r2SCAN+rVV10 on rev-vdW-DF2 geometries gives an ordered monolayer of the carboxylic acid C13H26O2 (R-COOH → RCOO* + ½ H2, R = dodecyl) on pristine (110) facet of W (remark: not checked against measurements; a small difference, which magnifies errors) a reaction energy ΔEr per molecule inserted into the monolayer (from 4.04 to 4.72 molecules/nm², negative if downhill) of -3.5 eV.
optB88-vdW on rev-vdW-DF2 geometries predicts that an ordered monolayer of the phosphonic acid C12H27O3P (R-PO(OH)2 → RPO3* + H2, R = dodecyl) on pristine (111) facet of Cu (remark: not checked against measurements; a small difference, which magnifies errors) has a reaction energy ΔEr per molecule inserted into the monolayer (from 3.64 to 4.55 molecules/nm², negative if downhill) of -4.0 eV.
rev-vdW-DF2//r2SCAN+rVV10 predicts that an inhibitor layer of pyridine (bound by pyridine → pyridine*) on amorphous SiO2 with 4.1 OH per nm² (1.45 nm² cell) (remark: r2SCAN+rVV10 missed its lab check on layers' densities and losses; one more molecule would fit; one patch of a glass that a learned potential made; the slab has a lower form; this layer may not form) has a reaction energy per added molecule from 1.4 to 2.1 per nm² of -0.70 eV and a reaction energy per added molecule from 2.1 to 2.8 per nm² of -0.62 eV.
optB88-vdW//r2SCAN+rVV10 predicts that an inhibitor layer of CF3COOH (bound by CF3COOH + OH* → C2O2F3* + H2O) on non-crystalline HfO₂ with 6.7 surface OH groups per square nanometer (A = 1.19 nm² per cell) (remark: r2SCAN+rVV10 missed its lab check on layers' densities and losses; one patch of a glass that a learned potential made) has a reaction energy per added molecule from 0 to 0.8 per nm² of -0.89 eV, a reaction energy per added molecule from 0.8 to 1.7 per nm² of -0.91 eV, a reaction energy per added molecule from 1.7 to 2.5 per nm² of -0.73 eV, a reaction energy per added molecule from 2.5 to 3.3 per nm² of -0.61 eV, a reaction energy per added molecule from 3.3 to 4.2 per nm² of -0.19 eV and a reaction energy per added molecule from 4.2 to 5 per nm² of 0.20 eV.